compound  theory  remark  result
the reaction HN(CH3)2* → CH3NHCH2* + H* on Rh(111)  optB88-vdW//rev-vdW-DF2  the same calculation in rev-vdW-DF2 missed its lab check  ETS − EIS, with the adsorbed reactant as initial state 0.82 eV; TS energy vs. gas-phase reactant -0.63 eV
reaction CoCp(CO)* → Co(Cp)* + CO* on Co/Si-terminated CoSi(100)  optB88-vdW//rev-vdW-DF2  the same calculation in rev-vdW-DF2 missed its lab check  ETS − EIS, with the adsorbed reactant as initial state 0.20 eV
the reaction Al(CH3CH(CH2)CH3)2Cl* → Al(CH3CH(CH2)CH3)Cl* + CH3CH(CH2)CH3* on Al/Ir-terminated IrAl(110)  optB88-vdW//rev-vdW-DF2  the same calculation in rev-vdW-DF2 missed its lab check; an adsorbate has partly split  ETS − EIS, with the adsorbed reactant as initial state 0.58 eV
the reaction CHNH2* → CHNH* + H* on Si-terminated TaSi2(10-12)  r²SCAN+rVV10//rev-vdW-DF2  the same calculation in rev-vdW-DF2 missed its lab check; the surface itself rearranges  ETS − EIS, with the adsorbed reactant as initial state 1.08 eV
SiHCl2(ads) → SiCl2(ads) + H(ads) on NiSi(111) with mixed Ni/Si termination  r²SCAN+rVV10//rev-vdW-DF2  the same calculation in rev-vdW-DF2 missed its lab check  ETS − EIS, with the adsorbed reactant as initial state 0.34 eV
PF3(ads) → PF2(ads) + F(ads) on NiAl(110) with mixed Al/Ni termination  RPBE//rev-vdW-DF2  -  ETS − EIS, with the adsorbed reactant as initial state 0.80 eV; TS energy vs. gas-phase reactant 0.30 eV
the reaction MoCp(CO)(NO)* → MoCp(NO)* + CO* on Mo(111)  r²SCAN+rVV10//rev-vdW-DF2  the same calculation in rev-vdW-DF2 missed its lab check; a reactant or product has no intact minimum; further bonds break past the saddle  ETS − EIS, with the adsorbed reactant as initial state 0.06 eV
loss of one H from SiH3OC(CH3)(CHC(CH3)(O))* to form SiH2OC(CH3)(CHC(CH3)(O))* and H* on cobalt (0001)  rev-vdW-DF2  this method missed its lab check; a lower, chelated state may have been missed; the path may rise further; it probably has a faster way to split; only an estimate, as no saddle converged; further bonds break past the saddle  ETS − EIS, with the adsorbed reactant as initial state 0.26 eV
OH* → H* + O* on Al/Sc-terminated Al3Sc(111)  RPBE//rev-vdW-DF2  -  ETS − EIS, with the adsorbed reactant as initial state 0.92 eV
dissociation of adsorbed Ir(PF3) into adsorbed Ir and PF3 on the Si-terminated (011) surface of IrSi (lattice parameters b < a < c)  r²SCAN+rVV10//rev-vdW-DF2  the same calculation in rev-vdW-DF2 missed its lab check  ETS − EIS, with the adsorbed reactant as initial state 1.99 eV
Al(CH3)2Cl2(ads) → Al(CH3)Cl2(ads) + CH3(ads) on Al3Ti(110) with Al termination  rev-vdW-DF2  this method missed its lab check  ETS − EIS, with the adsorbed reactant as initial state 1.05 eV
CH3CHO(ads) → CH3CO(ads) + H(ads) on the W(110) surface  RPBE//rev-vdW-DF2  -  ETS − EIS, with the adsorbed reactant as initial state 0.25 eV; TS energy vs. gas-phase reactant -0.98 eV
splitting of Ti(HCl)(NH2)Cl3* into Ti(NH2)Cl3* + HCl* on the mixed nitrogen/titanium-terminated TiN(100) surface  r²SCAN+rVV10//rev-vdW-DF2  the same calculation in rev-vdW-DF2 missed its lab check; freeing the products takes more than this barrier; only an estimate, as no saddle converged; a reactant or product has no intact minimum  ETS − EIS, with the adsorbed reactant as initial state 0.13 eV
decomposition of the HF adsorbate to F and H adatoms on iridium (211)  optB88-vdW//rev-vdW-DF2  the same calculation in rev-vdW-DF2 missed its lab check  ETS − EIS, with the adsorbed reactant as initial state 0.34 eV; TS energy vs. gas-phase reactant 0.05 eV
cyclo[CH(SiI2)CHCHCHCH]* ⟶ cyclo[CH(SiI)CHCHCHCH]* + I* on NbSi2(10-12) with Si termination  rev-vdW-DF2  this method missed its lab check; a bond is so stretched that an adsorbate may be little more than its pieces  ETS − EIS, with the adsorbed reactant as initial state 0.19 eV
splitting of chemisorbed SiBrCl2 into adsorbed SiBrCl and a chlorine adatom on Si-terminated C54-type TiSi2(111)  optB88-vdW//rev-vdW-DF2  the same calculation in rev-vdW-DF2 missed its lab check  ETS − EIS, with the adsorbed reactant as initial state 0.21 eV
surface reaction CH3CC* → CH2CC* + H* on the Si-terminated MnP-type RhSi(011) surface (axes b < a < c)  rev-vdW-DF2  this method missed its lab check  ETS − EIS, with the adsorbed reactant as initial state 1.78 eV
dissociation of adsorbed SiH2Br2 into SiH2Br* and Br* on Si-terminated t-MoSi2(112) (tetragonal)  r²SCAN+rVV10//rev-vdW-DF2  the same calculation in rev-vdW-DF2 missed its lab check  ETS − EIS, with the adsorbed reactant as initial state 0.31 eV; TS energy vs. gas-phase reactant -0.18 eV
the reaction SiH(CH3)3* → Si(CH3)3* + H* on Cu(111)  rev-vdW-DF2  this method missed its lab check  ETS − EIS, with the adsorbed reactant as initial state 0.28 eV; TS energy vs. gas-phase reactant -0.26 eV
transfer of one hydrogen atom from adsorbed MoO(NH2)Cl4 to the Mo/N-terminated β-Mo2N(001) surface to leave adsorbed MoO(NH)Cl4  r²SCAN+rVV10//rev-vdW-DF2  the same calculation in rev-vdW-DF2 missed its lab check; may include the slab's own magnetism  ETS − EIS, with the adsorbed reactant as initial state 1.49 eV
C2H5(ads) → CH3(ads) + CH2(ads) on Ru(0001)  rev-vdW-DF2  this method missed its lab check  ETS − EIS, with the adsorbed reactant as initial state 0.95 eV
scission of chemisorbed CH3NC(CH3)N into adsorbed CH3CNCH3 and adsorbed N on CsCl-type RuSi(110) with Ru/Si termination  r²SCAN+rVV10//rev-vdW-DF2  the same calculation in rev-vdW-DF2 missed its lab check  ETS − EIS, with the adsorbed reactant as initial state 0.67 eV
the reaction SiBrCl* → SiCl* + Br* on Si-terminated TiSi(210) (axes b < c < a)  rev-vdW-DF2  this method missed its lab check  ETS − EIS, with the adsorbed reactant as initial state 0.12 eV
the reaction SiHCH3* → CH3* + SiH* on Si-terminated NiSi2(111)  optB88-vdW//rev-vdW-DF2  the same calculation in rev-vdW-DF2 missed its lab check  ETS − EIS, with the adsorbed reactant as initial state 1.33 eV
CH3CH(ads) → CH3(ads) + CH(ads) on Mo5Si3(110) with Si termination  RPBE//rev-vdW-DF2  -  ETS − EIS, with the adsorbed reactant as initial state 1.92 eV
elementary step CH3C(CH)N* + * → CH3CCH* + N* on Mo3Si(110) with Si termination  RPBE//rev-vdW-DF2  -  ETS − EIS, with the adsorbed reactant as initial state 1.40 eV
the reaction Ta(N(CH3)2)N* → Ta(N(CH3)2)* + N* on N-terminated ε-TaN(10-11)  RPBE//rev-vdW-DF2  the saddle has no imaginary mode on a rigid slab  ETS − EIS, with the adsorbed reactant as initial state 1.70 eV
scission of surface-bound Al(CH3)2Cl2 into surface-bound Al(CH3)Cl2 and CH3 on the Al termination of θ-CuAl2(001)  r²SCAN+rVV10//rev-vdW-DF2  the same calculation in rev-vdW-DF2 missed its lab check  ETS − EIS, with the adsorbed reactant as initial state 0.70 eV
splitting of CH3CH(CH)NC(CH3)NCH(CH3)CH3* into CH3CH(CH3)NC(CH3)N* + CH3CHCH* on the mixed aluminum/cobalt-terminated CoAl(110) surface  rev-vdW-DF2  this method missed its lab check; the program warned about an electronic state  ETS − EIS, with the adsorbed reactant as initial state 0.83 eV
the reaction Al(CH3)2(Cp)* → Al(CH3)(Cp)* + CH3* on Al-terminated Al3Ta(110)  r²SCAN+rVV10//rev-vdW-DF2  the same calculation in rev-vdW-DF2 missed its lab check; only an estimate, as no saddle converged  ETS − EIS, with the adsorbed reactant as initial state 0.61 eV; TS energy vs. gas-phase reactant -1.07 eV
SiH2Cl(ads) → SiHCl(ads) + H(ads) on the Ni(111) surface  optB88-vdW//rev-vdW-DF2  the same calculation in rev-vdW-DF2 missed its lab check  ETS − EIS, with the adsorbed reactant as initial state 0.11 eV
the reaction SiIN(CH3)2* → SiN(CH3)2* + I* on Si-terminated tetragonal WSi2(112)  r²SCAN+rVV10//rev-vdW-DF2  the same calculation in rev-vdW-DF2 missed its lab check  ETS − EIS, with the adsorbed reactant as initial state 0.11 eV